Computed values

compound; symmetry; system; functional; result; measured
NiPdAu₂Sn₈; No. 139; -; MACE-MPA-0 (machine-learned potential); lowest optical phonon at the zone centre (negative if imaginary) 46.00 cm⁻¹; -
Ca₂N₂F; No. 15; +1% biaxial strain in the (001) plane; DFT-r2SCAN; "density of states within about 0.2 eV of the Fermi level 0.262 states/eV per atom; energy relative to the unstrained cell 1.154 meV/atom; mean in-plane stress, positive in tension 1.217 GPa"; -
ScIn2AlN4; R-3m; at 4 GPa; DFT-PBEsol; volume 11 Å³/atom; -
ordered InP₀.₇₅Sb₀.₂₅; No. 160; -; rev-vdW-DF2; bulk modulus 52 GPa; -
CaSnSSe; Pmm2; -; DFT-PBEsol; bulk modulus 50 GPa; -
ordered CdSn₀.₅Ge₀.₅As₂; No. 82; -; TM; volume 26 Å³/atom; -
Sr₈Co₃Ru; No. 221; -; MACE-MPA-0 (machine-learned potential); formation energy 0.5 eV/atom; -
SiSe₂; No. 21; -; PBEsol+D3(BJ); calculated band gap 0.3 eV; SiSe2 (phase not stated): band gap = 2.4 eV